Simulation summary

With DFT-PBEsol, we obtain for antisite disorder in cubic CoSi$_2$ in Fm$\bar{3}$m, no. 225 (long-range order parameter 0.50, where 1 is ordered and 0 random, begun with parallel moments) (remark: the lattice partly rebuilt itself on relaxing; a cell changed shape, which a film might not allow; not fully relaxed) an approximate percentage of the projected density of states at E$_F$ on Co atoms of 82 % and an approximate percentage of the projected density of states at E$_F$ on Si atoms of 18 %.
With r²SCAN on PBEsol geometries, we obtain for randomly placed Cl atoms on Cu sites in CuAl in C2/m (6.0 per 100 lattice sites, or 12% of the Cu sites) (remark: the lattice partly rebuilt itself on relaxing) an approximate percentage of the projected density of states at E$_F$ on Al atoms of 29 %, an approximate percentage of the projected density of states at E$_F$ on Cu atoms of 67 % and an approximate percentage of the projected density of states at E$_F$ on Cl atoms of 4 %.
With r²SCAN on PBEsol geometries, we obtain for randomly placed Ti atoms on Cu sites in cubic Cu in Fm$\bar{3}$m, no. 225 (5.8 per 100 lattice sites) an approximate percentage of the projected density of states at E$_F$ on Cu atoms of 73 % and an approximate percentage of the projected density of states at E$_F$ on Ti atoms of 27 %.
With r²SCAN on PBEsol geometries, we obtain for randomly placed Ge atoms on Al sites in cubic NiAl in Pm$\bar{3}$m, no. 221 (25.0 per 100 lattice sites, or 50% of the Al sites) an approximate percentage of the projected density of states at E$_F$ on Ni atoms of 80 %, an approximate percentage of the projected density of states at E$_F$ on Al atoms of 5 % and an approximate percentage of the projected density of states at E$_F$ on Ge atoms of 16 %.
Calculations on antisite disorder in cubic PtAl in P2$_1$3, no. 198 (long-range order parameter 0.00, where 1 is ordered and 0 random) with r²SCAN on PBEsol geometries (remark: the lattice partly rebuilt itself on relaxing; a cell changed shape, which a film might not allow; not fully relaxed) yield an approximate percentage of the projected density of states at E$_F$ on Al atoms of 14 % and an approximate percentage of the projected density of states at E$_F$ on Pt atoms of 87 %.
With r²SCAN on PBEsol geometries, we obtain for randomly placed Sb atoms on Si sites in orthorhombic NiSi in Pnma, no. 62 (12.0 per 100 lattice sites, or 24% of the Si sites) (remark: a cell changed shape, which a film might not allow) an approximate percentage of the projected density of states at E$_F$ on Ni atoms of 80 %, an approximate percentage of the projected density of states at E$_F$ on Si atoms of 14 % and an approximate percentage of the projected density of states at E$_F$ on Sb atoms of 7 %.